rhombohedral Na2LiDyCl6 [R3]; r2SCAN+rVV10; volume: 23.7 A^3/atom
orthorhombic W2FeNiSi2 [Cmcm], without spin polarization; r2SCAN; volume: 12.1 A^3/atom